amorphous InGaZnO4 of low density (4.75 g/cm³), O atom (of those within 4 Å) whose 1s level changes most at an O vacancy holding two H (charge 0); r2SCAN (remark: such values missed their lab check; a learned potential made the glass; some sites include a lasting rearrangement of the glass); size of the quadrupole coupling C_Q of ¹⁷O (mean over 10 sites) 4.24 MHz; size of the quadrupole coupling C_Q of ¹⁷O (lowest of 10 sites) 2.28 MHz; size of the quadrupole coupling C_Q of ¹⁷O (highest of 10 sites) 5.42 MHz; scatter (1σ) of the size of the quadrupole coupling C_Q of ¹⁷O (over 10 sites) 1.14 MHz
amorphous In-Ga-Zn oxide (In:Ga:Zn = 3:1:2), hydroxyl's O at interstitial H (charge -1; with two electrons trapped on metals); LAK on r2SCAN geometries (remark: such values missed their lab check; a learned potential made the glass; most sites may ionize in a larger cell; some sites aren't minima in HSE06; some sites include a lasting rearrangement of the glass; most sites are probably less stable than at charge +1); size of the quadrupole coupling C_Q of ¹⁷O (mean over 28 sites) 5.91 MHz; size of the quadrupole coupling C_Q of ¹⁷O (lowest of 28 sites) 3.32 MHz; size of the quadrupole coupling C_Q of ¹⁷O (highest of 28 sites) 7.52 MHz; scatter (1σ) of the size of the quadrupole coupling C_Q of ¹⁷O (over 28 sites) 0.90 MHz; size of the quadrupole coupling C_Q of ¹⁷O (mean over the 8 sites where it's bonded to 2 In and 1 Zn) 6.07 MHz; size of the quadrupole coupling C_Q of ¹⁷O (mean over the 5 sites where it's bonded to 1 In and 1 Ga) 6.77 MHz
a-GaZnO (Ga:Zn = 1:1), hydroxyl's O at interstitial H (charge -1; with two electrons trapped on metals); LAK on r2SCAN geometries (remark: such values missed their lab check; a learned potential made the glass; some sites may ionize in a larger cell; most sites include a lasting rearrangement of the glass); size of the quadrupole coupling C_Q of ¹⁷O (mean over the 6 sites where it's bonded to 2 Zn) 6.19 MHz; size of the quadrupole coupling C_Q of ¹⁷O (mean over the 6 sites where it's bonded to 3 Zn) 4.42 MHz
a-InZnO (In:Zn = 5:1), hydroxyl's O at interstitial H (charge +1); LAK on r2SCAN geometries (remark: such values missed their lab check; a learned potential made the glass; some sites include a lasting rearrangement of the glass); size of the quadrupole coupling C_Q of ¹⁷O (mean over 28 sites) 5.26 MHz; size of the quadrupole coupling C_Q of ¹⁷O (lowest of 28 sites) 3.12 MHz; size of the quadrupole coupling C_Q of ¹⁷O (highest of 28 sites) 7.07 MHz; scatter (1σ) of the size of the quadrupole coupling C_Q of ¹⁷O (over 28 sites) 1.02 MHz; size of the quadrupole coupling C_Q of ¹⁷O (mean over the 6 sites where it's bonded to 2 In and 1 Zn) 5.35 MHz; size of the quadrupole coupling C_Q of ¹⁷O (mean over the 17 sites where it's bonded to 3 In) 5.17 MHz
amorphous indium gallium zinc oxide with an atomic ratio of In:Ga:Zn = 4:1:1, hydroxyl's O at interstitial H (charge +1); r2SCAN (remark: such values missed their lab check; a learned potential made the glass; some sites aren't minima in HSE06; some sites include a lasting rearrangement of the glass); size of the quadrupole coupling C_Q of ¹⁷O (mean over 30 sites) 5.00 MHz; size of the quadrupole coupling C_Q of ¹⁷O (lowest of 30 sites) 2.88 MHz; size of the quadrupole coupling C_Q of ¹⁷O (highest of 30 sites) 6.75 MHz; scatter (1σ) of the size of the quadrupole coupling C_Q of ¹⁷O (over 30 sites) 1.02 MHz; size of the quadrupole coupling C_Q of ¹⁷O (mean over the 4 sites where it's bonded to 2 In) 5.28 MHz; size of the quadrupole coupling C_Q of ¹⁷O (mean over the 4 sites where it's bonded to 2 In and 1 Ga) 5.14 MHz
a-InGaO (In:Ga = 3:1), O atom (of those within 4 Å) whose 1s level changes most at an O vacancy (charge +2); LAK on r2SCAN geometries (remark: such values missed their lab check; a learned potential made the glass; some sites aren't minima in HSE06; some sites include a lasting rearrangement of the glass); size of the quadrupole coupling C_Q of ¹⁷O (mean over 35 sites) 3.47 MHz; size of the quadrupole coupling C_Q of ¹⁷O (lowest of 35 sites) 1.14 MHz; size of the quadrupole coupling C_Q of ¹⁷O (highest of 35 sites) 5.73 MHz; scatter (1σ) of the size of the quadrupole coupling C_Q of ¹⁷O (over 35 sites) 1.24 MHz; size of the quadrupole coupling C_Q of ¹⁷O (mean over the 7 sites where it's bonded to 2 In and 1 Ga) 4.38 MHz; size of the quadrupole coupling C_Q of ¹⁷O (mean over the 6 sites where it's bonded to 2 In and 2 Ga) 3.19 MHz